Crystal; Space group; Case; Functional; Remark; Result
CoNiAl12; P-1, triclinic; -; MACE-MPA-0 (machine-learned potential); -; "shear modulus (Hill average) 29.63 GPa; Young's modulus (Hill average) 80.25 GPa; highest zone-centre vibration of the computed cell 325.8 cm⁻¹; energy of mixing from NiAl6 and CoAl6 in the C2/m structure 0.158 meV/atom; Poisson's ratio (Hill average) 0.354; longitudinal speed of sound in a polycrystal 6.209 km/s"
CuAu-type NiPt; -; Cd_{Pt} center, 25% Cd-doped; DFT-PBEsol; doubtful; "density of states within about 0.4 eV of the Fermi level 1.305 states/eV per atom; spin polarisation near the Fermi level -23.32 %; net spin moment of the cell 2.098 μB; largest spin moment on one atom 0.403 μB"
HfTi5C3N3; P4mm, tetragonal; neutral V_{N} center (site 2 of 3), relative to the pure elements, supercell of 48 atoms; MACE-MPA-0 (machine-learned potential); -; formation energy 2.89 eV
chalcopyrite CuBSe2; I-42d, tetragonal; Ga_{Cu} center, on 1 of 8 sublattice sites; DFT-PBEsol; -; "calculated widest gap near the Fermi level 0.248 eV; calculated gap between filled and empty levels 0.000 eV"